Computed values

CaSrSi (space group Pnma, no. 62), (100) slab | r2SCAN | ionisation energy 2.23 eV
YCu3AlTc3O12 (space group R-3) | r2SCAN+U | magnetization allowing for noncollinear spins 0.14 T | net magnetization per magnetic atom after relaxation of the spin directions 0.41 Bohr magnetons
Mo2CoNiPt3 (space group C2/m) | r2SCAN | density ρ 15.22 g/cc | energy above the convex hull of competing phases 25 meV atom⁻¹ | cohesion energy 5.63 eV per atom | N(EF) 0.68 per eV per atom
Pd7La3Ge4 (space group C2/m, no. 12) | r2SCAN | B0 108 GPa